LDA predicts that the (110) surface of AuInSn (F-43m) (7.0 Å film) has a surface formation energy of 0.86 J/m^2.

r²SCAN+SOC predicts that the AuAgCuIn$_{3}$ (110) surface (C2/m) (slab thickness = 4.7 Å) (remark: doubtful: it includes the strain energy of another functional's geometry) has a surface formation energy of 0.58 J/m^2.

PBEsol predicts that the LiSrP (11$\bar{2}$0) surface (P6$_{3}$/mmc) (slab thickness = 4.3 Å) has a surface formation energy of 0.76 J/m^2.

PBEsol predicts that the (001) surface of In2Te (C2/m) (18.5 Å film) has a surface formation energy of 0.11 J/m^2.

MEAM (force field) gives the (110) surface of CoFe (Pm-3m) (5.9 Å film) a surface formation energy of 2.49 J/m^2.

LDA gives the (110) surface of VCo4Al5 (P4/mmm) (7.9 Å film) (remark: doubtful: it includes the strain energy of another functional's geometry) a surface formation energy of 2.46 J/m^2.

PET-OMat-S (machine-learned potential) gives the Pd$_{3}$In (100) surface (Pmmn) (slab thickness = 4.6 Å) a surface formation energy of 1.10 J/m^2.

vdW-DF3-opt1 gives the LaYRuPd (110) surface (F$\bar{4}$3m) (slab thickness = 7.4 Å) (remark: doubtful: it includes the strain energy of another functional's geometry) a surface formation energy of 1.28 J/m^2.